Computed values

At the LDA level, C₁₀H₁₄MgN₄O₈ (space group P-1) (at a pressure of 3 GPa) (remark: doubtful) shows an average electron effective mass of 2.02 m_e.

According to HSE06+D3, C₃H₃BrN₂O₃ (space group P2₁/m) ((100)-plane biaxial strain: +1%, cell clamped out of plane) has a theoretical band gap of 4.34 eV.

At the GAM level, Ti3TaZn2C2 (space group P3m1) shows an electronic density of states near the Fermi level (within about 0.2 eV) of 0.614 states/eV per atom.

According to PET-OMat-S (machine-learned potential), Ta2Hf3CrN6 (space group C2/m) has a bulk modulus K of 259 GPa.

According to GGA-PBEsol, YAl3N4 (space group R3m) has an atomic volume of 12.1 Å^3/atom.

At the rev-vdW-DF2 level, 3R graphite (carbon) (-0.5% uniaxial strain parallel to [11-20]) shows a ΔE vs. the undeformed cell of 0.731 meV/atom and a longitudinal stress in uniaxial tension (+) or compression (−) of -5.167 GPa.

At the PBEsol+DMFT level, Ru₂Cu₇Al₃ (space group I-4m2) shows a maximum long-time d-shell magnetic moment in the paramagnetic phase of 0.298 μB, a largest equal-time local magnetic moment of any d shell of 1.451 μB and a quasiparticle mass renormalization of 1.220.

According to LDA, Ag2CuNTe4 (space group P-421m) (remark: doubtful: it includes the strain energy of another functional's geometry) has a relative energy vs. I-4 ordering of 3.766 meV/atom.

At the r²SCAN level, InGa2B2Bi5 (space group R3m) (+1.2% biaxial strain in the (0001) plane) shows a lattice parameter a of 4.331 Å, a lattice constant c of 53.84 Å, a mass per unit volume of 7.521 g/cc, an average nearest-neighbor distance of 2.564 Å, a shortest bond length from In to its first coordination sphere of 2.851 Å and a longest center-to-vertex distance in the In coordination polyhedron of 2.915 Å.

According to PET-OMat-S (machine-learned potential), BaCuTiH₆ (space group F-43m) (-1% uniaxial strain parallel to [111]) has a ΔE vs. the undeformed cell of 0.299 meV/atom and a longitudinal stress in uniaxial tension (+) or compression (−) of -0.706 GPa.

At the GGA-PBEsol level, AgAuNiSn (space group P3m1) (at a pressure of 10 GPa) (remark: doubtful) shows a mean Fermi speed of 5.985 10⁵ m/s.

According to r²SCAN, MgHgZn4Te6 (space group P3m1) has an atomic volume of 30.5 Å^3/atom.